Li8TeS3 (Pm-3m) by r²SCAN+D3(BJ) -> harmonic average of the effective mass of holes over crystal directions 0.644 m_e